Q: What does binary-encounter-Bethe (BEB) theory on G0W0 levels//ωB97X-D3(BJ) give for gaseous HfH3(SH) (name: trihydrido(sulfanyl)hafnium) (remark: not checked against measurements)?
A: The electron-impact total ionization cross section (TICS) at 100 eV is 9.69 Å², the electron-impact total ionization cross section (TICS) at 200 eV is 7.27 Å², the electron-impact total ionization cross section (TICS) at 500 eV is 4.10 Å² and the electron-impact total ionization cross section (TICS) at 1000 eV is 2.45 Å².

Q: What does ωB97X-D3(BJ) give for the transition state of the gas-phase ligand exchange VOCl3 + SiH3N(CH3)2 → VO(N(CH3)2)Cl2 + SiH3Cl (singlet path)?
A: The unsigned imaginary frequency ν_i is 81 cm⁻¹ and the Hirshfeld fragment charge (first reactant) is -0.09 e.

Task: estimate the DFT-HSE06 result for C on N's site next to Mg on Si's site in beta-Si3N4 (P63/m) (charge 0, spin 1/2, on the N site with 3 Si at a mean 1.73 Å, about C1 symmetry, nucleus: Si with 4 N at 1.63 to 1.99 Å, 2.9 Å from the atom with the most spin) (remark: the isotropic part lacks core polarization).
Answer: isotropic ²⁹Si hyperfine parameter A_iso -30.6 MHz and ²⁹Si anisotropic hyperfine parameter b (with A∥ = a + 2b) -4.05 MHz

Q: What does ωB97M-V/C-PCM//B3LYP-D4 give for H₃O⁺-mediated W–O bond hydrolysis in WO₂(OH)–OWO₂OH (WO₃ cluster model) in aqueous solution (hydrolysis reaction, 6 additional explicit waters, etchant concentration 1 mol/L) (remark: this method missed its lab check; the change with temperature is unreliable; the metal has fewer neighbors than in many solids, so may react far more easily than its film; the metal may hold too few waters; ωB97M-V's barriers on metals are below measured ones; forms with a further bridge, which can be much lower, were left out)?
A: The log10(k_Eyring/s⁻¹) per bond at 80 °C with 1 mol/L etchant is 3.3 and the log10(k_Eyring/s⁻¹) per bond at 160 °C with 1 mol/L etchant is 5.1.